Q: What does r2SCAN give for La3Zn3HfTaO12 (Ia-3)?
A: The net spin moment is 0.00 μB/atom.

Task: estimate the r2SCAN result for PtCo₃C (Pm-3m).
Answer: bulk modulus B0 229 GPa

Q: What does r2SCAN give for Al₃Rh₂La (P6/mmm) (remark: the magnetic order is undecided)?
A: The maximum atomic magnetic moment μ_max is 0.11 μ_B, the net magnetization is 0.06 T and the unsigned degree of spin polarisation at EF is 31 %.

Q: What does r²SCAN+rVV10 give for Sc₂ZnSe₄ (P6₃mc)?
A: The mean atomic volume is 23.5 A^3/atom.